Formula & Space group & System & Theory & DOS within ~0.4 eV of E$_{F}$ [states/eV per atom] \\
\hline
tetragonal TaVAl$_{6}$ & P4/mmm & substitutional hafnium on the tantalum site (Hf$_{\mathrm{Ta}}$), 1 in every 4 substituted & r²SCAN & 0.235 \\